DFT results

Crystal & System & Theory & Remark & Change in zero-point energy on sublimation [kJ/mol] \\
\hline
solid Fe(C5H3BrI)(C5H5) (C5H3BrI has SMILES Brc1c[cH-]cc1I) & molecular crystal, space group P212121, 4 formula units per primitive cell & rev-vdW-DF2 & this method missed its lab check on differences between like compounds & -1.2 \\